First-principles data

* SrAl2Si2 (P-3m1, trigonal), (0001) facet, outermost layer a half layer of Sr, subsurface Si: r²SCAN work function 1.75 eV
* Sb2S2.25Se0.75 (Pnma, orthorhombic), randomly mixed alloy: HSE06 calculated band gap with spin-orbit coupling 1.67 eV, calculated least direct gap 1.85 eV, calculated gap bowing 0.14 eV
* rhombohedral diantimony tritelluride, Al(Sb), defect formation energy minimized over growth conditions: r2SCAN+rVV10 with HSE06 band edges (remark: further charges may be stable) formation energy with Fermi level at valence band top (charge 0) 0.25 eV
* Zn3GaAlSe6 (R3, rhombohedral), H(i): r2SCAN with HSE06 band edges transition level above valence band (+1/-1) 1.59 eV, transition level below conduction band (+1/-1) 0.99 eV
* YCo12B6 (R-3m, rhombohedral), (11-20) facet, outermost layer 3 Co, subsurface 2 Co: r²SCAN work function 4.51 eV
* Sn5Te6 (R-3m, rhombohedral), (10-11) facet, outermost layer a half layer of Sn, subsurface Te, Te, Sn, Te and Sn: r2SCAN+rVV10 outer atoms move out from slab middle (Sn) -0.07 Å
* CsOH·2H2O (Pca21), Ca on Cs's site, site 4a at 0.15 0.4 0.39, in the growth that favours it most: r2SCAN with HSE06 band edges (remark: further charges may be stable) formation energy with Fermi level at valence band top (charge +1) -1.79 eV, formation energy with Fermi level at valence band top (charge 0) 3.13 eV, formation energy with Fermi level at valence band top (charge -1) 10.14 eV
* MgZn2(AsO4)2 (P2_1/c, monoclinic), Li(Mg): r2SCAN with HSE06 band edges (remark: further charges may be stable) emission width at 300 K (electron capture at charge 0) 0.66 eV
* monoclinic yttrium oxide hydroxide, (10-1) facet, outermost layer H, subsurface O: r²SCAN empty surface states below conduction bottom 0.14 eV, tensile surface stress averaged over directions 1.3 N/m
* Ag3BiS3 (R3c, rhombohedral), (11-20) facet, outermost layer Ag, subsurface AgS2: r²SCAN tensile surface stress averaged over directions -0.6 N/m
* ZrS2 (zirconium disulphide) (P6_3/mmc, hexagonal): HSE06 calculated layer band gap 2.02 eV
* In5Bi (R32, rhombohedral): r²SCAN volume 27.8 Å³/atom
* brookite (titanium(IV) oxide), (010) facet, outermost layer O, subsurface Ti, from the bulk band edges: r²SCAN electron affinity 5.24 eV [expt.: TiO2 (phase not stated): electron affinity = 4.1 eV (from conduction band minimum versus vacuum)]
* dolomite-type BaTi(BO3)2 (R-3), F on O's site, in the growth that favours it most: r2SCAN with HSE06 band edges (remark: further charges may be stable; The perfect crystal gains by a distortion that a defect or a carrier set off in another calculation, so it is probably unstable at 0 K, and these numbers are for the undistorted form) formation energy with Fermi level at valence band top (charge +1) -2.34 eV, formation energy with Fermi level at valence band top (charge 0) 0.89 eV
* M'-type lutetium orthotantalate, N(O), on the 4g position, fractional coordinates 0.27, 0.43, -0.0: r2SCAN with HSE06 band edges (remark: further charges may be stable) emission width at 300 K (electron capture at charge 0) 0.68 eV
* beta-trisilicon tetranitride, O(N): HSE06 (remark: the host may rearrange around O_N(-1); the host may rearrange around O_N(-3); some electrons of O_N(-3) may be the host's own) transition level above valence band (-1/-3) 5.18 eV, transition level below conduction band (-1/-3) 0.59 eV
* alpha-dilanthanum trisulfide, (201) facet, outermost layer La (out of LaS), subsurface a half layer of S, S (out of LaS), S, La (out of LaS), S, a half layer of S, S (out of LaS) and 4 La: r2SCAN+rVV10 outer atoms move out from slab middle (La) -0.41 Å
* Nb3Cr3N (Fd-3m, cubic), dilute Al impurity: r²SCAN (remark: it replaces Cr; with a chemical potential of 0.0 eV for the replaced atom) heat of solution from its element -1.10 eV
* olivine ferric orthophosphate (Pnma, orthorhombic), (110) facet, outermost layer a half layer of O, subsurface Fe, a half layer of O and P, from the bulk band edges: r2SCAN+U electron affinity 5.78 eV
* α-quartz germanium(IV) oxide, zinc hopping between interstitial positions, q = +2: RPA+ on r2SCAN's orbitals (remark: this method missed its lab check) migration barrier (along [0 0 1]) 0.21 eV
* Ag2Nb4O11 (R-3c, rhombohedral), (10-14) facet, outermost layer 2 O, subsurface Nb2O, from the bulk band edges: r²SCAN ionization potential 6.76 eV
* Nb2O2(SO4)3 (Pna2_1, orthorhombic), H(i): r2SCAN with HSE06 band edges transition level above valence band (+1/0) 3.69 eV, transition level below conduction band (+1/0) 1.05 eV, transition level above valence band (0/-1) 4.57 eV, transition level below conduction band (0/-1) 0.18 eV
* AlSbO4 (aluminium antimonate) (I4_1md, tetragonal), (110) facet, outermost layer 2 O, subsurface AlSb, from the bulk band edges: r²SCAN ionization potential 8.42 eV
* InSbS3 (C2/m, monoclinic): r2SCAN+rVV10 layer ionisation energy 6.04 eV, layer electron affinity 4.54 eV, layer thickness between outermost nuclei 6.59 Å, layer strain when freed -0.2 %, layer spacing in the crystal 9.46 Å, shortest contact between layers 3.63 Å
* Zn3TeS2 (Cc), (33-1) surface, ending in Zn over Zn2TeS2, from the bulk band edges: HSE06 electron affinity 3.53 eV
* BiSe2 (bismuth diselenide) (C2/m, monoclinic), Cl(Se), 4i Wyckoff site with reduced coordinates (0.31, 0, 0.38): HSE06 transition level above valence band (+1/0) 0.79 eV, transition level below conduction band (+1/0) 0.00 eV
* Sc5SbTe5 (C2/m, monoclinic): r2SCAN+rVV10 calculated band gap with spin-orbit coupling 0.00 eV
* KDyS2 (R-3m, rhombohedral), V(K): r2SCAN+rVV10 with HSE06 band edges unpaired electrons (charge +1) 0.00, unpaired electrons (charge 0) 1, unpaired electrons (charge -1) 0.00
* CoSi3P3 (P21), (001) surface, ending in Si over SiP: r²SCAN outer atoms move out from slab middle (Si) -0.41 Å
* ZnN2H4Te (P2_1, monoclinic): r2SCAN+rVV10 layer thickness between outermost nuclei 8.10 Å, layer spacing in the crystal 7.13 Å, shortest contact between layers 2.64 Å
* Ni3Cu (P-6m2, hexagonal), (10-11) facet, outermost layer Ni, subsurface Ni and Cu: r²SCAN work function 4.70 eV
* Al4(P2S6)3 (C2, monoclinic), (201) facet, outermost layer 2 S (out of 3 S), subsurface P, 3 S, Al, S (out of 3 S) and P, from the bulk band edges: HSE06 ionization potential 7.14 eV